Simulation summary

We ran r2SCAN+rVV10 on the reaction Ru(dmbd)(CO)3 → C9H9O3Ru* + H* (by C-H scission, on the surface's metal atoms; Ru(dmbd)(CO)3 = tricarbonyl(2,3-dimethylbutadiene)ruthenium) on clean distorted cubic-phase TaN(100) (lateral cell area: 1.54 nm²) (remark: a structure isn't fully relaxed; other bonds change too; the ideal slab's distortion is peculiar to this cell) and found that its QTAIM charge of the reacting Ta atom at the transition state is 2.30 e, its QTAIM charge of the reacting C atom at the transition state is -0.46 e and its QTAIM charge of the reacting H atom at the transition state is -0.24 e.